| Formula | Symmetry | Theory | Remark | Excess enthalpy over a mechanical mixture of C2/m Sr2ScSbO6 and C2/m Ba2ScSbO6 [meV atom⁻¹] |
|---|---|---|---|---|
| BaSrScSbO6 | #8 | GAM | doubtful: the cell and its end members may not have kept one structure | 10.67 |